Q: What does r2SCAN give for TiN (titanium nitride) (Fm3̄m) (under hydrostatic tension) (remark: run without spin, though a magnetic state lies lower at the highest stress; past the first instability in r2SCAN)?
A: The separation of the titanium–nitrogen neighbours most extended by the load under a mean linear strain of 18% is 2.497 Å, the separation of the titanium–nitrogen neighbours most extended by the load under a mean linear strain of 20% is 2.539 Å and the separation of the titanium–nitrogen neighbours most extended by the load under a mean linear strain of 22% is 2.581 Å.